According to HSE06 hybrid DFT, AuAlTe2 (space group I-42d) has a calculated band gap of 1.14 eV.